VSeBr (I-4m2, tetragonal) by r²SCAN => volumetric mass density 4.93 g/cc, ΔE vs. competing phases 10 meV per atom, energy of cohesion 3.92 eV per atom
As2Te2S(0001) surface (R-3m, rhombohedral) by r2SCAN+D4 => γ_surf 0.14 J/m²
CuIn3P2Te2 (P-4m2, tetragonal) by Boltzmann equation in r2SCAN => proportion of κL due to wave-like phonon tunnelling at room temperature (Boltzmann equation, r2SCAN) 0.41 %, ratio of maximum to minimum directional lattice thermal conductivity at room temperature from the Boltzmann transport equation with the r2SCAN functional 1.66, smallest eigenvalue of the κL tensor at room temperature (r2SCAN-BTE) 7.83 W/(m K), mean relative phonon linewidth at room temperature (BTE, r2SCAN) 0.73 %, mean phonon thermal conductivity at room temperature calculated with the r2SCAN functional 11.3 W/(m K)
K4Ti2(O2)2F8·H2O (C2/c, monoclinic) by r2SCAN+rVV10 => magnetization M 0.00 Bohr magnetons per atom